First-principles data

Compound  Space group  Theory  Result
C₂H₈IN  C2/m, no. 12  HSE06+D3  calculated Eg (direct) 5.628 eV; hole effective mass (harmonic mean over directions) 1.699 m₀
MgZrNi2Sb2  R3m  DFT (r2SCAN)  E_f -0.68 eV/atom
HfZr2TaTe8  C2/m  rev-vdW-DF2  atomic volume 28.8 Å^3/atom
PtCu  C2/m, no. 12  MEAM (force field)  energy relative to the Pmmn phase -33.18 meV per atom